Task: estimate the DFT-r2SCAN result for grain-boundary diffusion of C along the (11$\bar{2}$1)[1$\bar{1}$00] symmetric tilt boundary of hcp Ru (remark: this method missed its lab check).
Answer: energy penalty for substitutional occupancy by C relative to its most stable state there 1.25 eV and interstitial C energy relative to the most stable C site there 0.00 eV

Task: estimate the DFT-r2SCAN result for C diffusion along the Σ17 (530)[001] symmetric tilt grain boundary in bcc Mo (remark: this method missed its lab check).
Answer: energy penalty for substitutional occupancy by C relative to its most stable state there 1.60 eV and interstitial C energy relative to the most stable C site there 0.00 eV